ZrRuPt2 [P4/mmm] by DFT (r2SCAN) -> Ru NQCC (absolute value) 38.8 MHz, highest Ru NQR frequency 11.6 MHz, EFG V_zz (Pt) 5.96 ×10²¹ V/m², EFG asymmetry parameter η at the Pt site 0.43
C14H18Ag2I4N2 [P-1] by r2SCAN+rVV10 shifted to the HSE06 gap -> direct-transition absorption onset at α = 10 × 10⁴ cm⁻¹ 3.57 eV
trigonal GeSb4Te7, CB electrons by HSE06+SOC -> peak relaxation-time-normalized power factor at 300 K with S at least 100 μV K⁻¹ in absolute value 2.1 ×10¹⁰ W/(m K² s)
PbBi2Te4 on SnSe2 by r2SCAN+rVV10 with HSE06 band edges -> band offset CBM(PbBi2Te4) − CBM(SnSe2) -0.141 eV
MnOs2O8 [P-1] by r2SCAN+rVV10 -> Os NQCC (absolute value) 314 MHz, highest Os NQR frequency 160 MHz
zinc-blende GeSi [F-43m] by DFT (r2SCAN) (remark: signs depend on the cell's orientation) -> Pockels tensor component r41 0.09 pm/V
In0.125Al0.4375Ga0.4375N/InAlN (25% In) interface on GaN(10−10) by HSE06+SOC -> band offset CBM(In0.25Al0.75N) − CBM(In0.125Al0.4375Ga0.4375N) -0.098 eV, calculated band gap E_g of In0.25Al0.75N 3.526 eV
rhombohedral LaAlO3 [R-3c], Ca_La-Sr_La pair by DFT (r2SCAN) -> E_bind (energy cost of separating the pair) for (Ca_La–Sr_La)²⁻ from Ca_La⁻ + Sr_La⁻ -0.15 eV